Task: estimate the DFT (r2SCAN) result for NaLiTi3O7 [Fmmm].
Answer: volume 11.0 Å3/atom

Task: estimate the DFT (r2SCAN) result for Np2InK3O9 [P-3m1].
Answer: volume 14.8 Å3/atom

Task: estimate the r2SCAN+rVV10 result for C12H36Cl2MoP4 [I-42m].
Answer: volume 9.5 Å3/atom

Q: What does DFT (r2SCAN) give for InHf [P2/m]?
A: The volume is 21.5 Å3/atom.

Q: What does DFT (r2SCAN) give for Np2Rb5F12 [C2/m]?
A: The volume is 20.3 Å3/atom.

Task: estimate the DFT (r2SCAN) result for Al3NiMg3Si2 [P-62m].
Answer: volume 16.4 Å3/atom

Task: estimate the DFT (r2SCAN) result for NpAgCa2O6 [C2/m].
Answer: volume 14.5 Å3/atom

Q: What does DFT (r2SCAN) give for La2Pt4Sb3As [P-4m2]?
A: The volume is 22.3 Å3/atom.